DFT results

Formula  System  Theory  Distance from central B to ligand O [angstrom]  Angle O-B-O [degrees]
gaseous B(OMe)2⁺  singlet, cation of: dimethoxoboron  ωB97X-D3(BJ)  1.250  180